crystal, space group, case, theory, lowest optical phonon at the zone centre (negative if imaginary) [cm⁻¹]
B2PAs, "Pmc2_1, #26", "(001) biaxial strain, ε = +2.4%", HSE, 145.8
InGa5ScN7, R3m, -, PET-MAD-S 1.6 (machine-learned potential), 47.79
B2AsN, P-4m2, +0.5% biaxial strain in the (001) plane, GGA-PBEsol, 305.6
Ba2HfPdO6, "Fm-3m, #225", -, BEEF-vdW, 98.93